Computed values

Task: estimate the DFT (PBEsol) result for AlGaAs2 (P3m1) (remark: without LO-TO splitting).
Answer: highest zone-center phonon frequency 355 cm-1

Q: What does DFT (PBE) give for ZrSiC₂ (#186) (remark: without LO-TO splitting)?
A: The highest zone-center phonon frequency is 807 cm-1.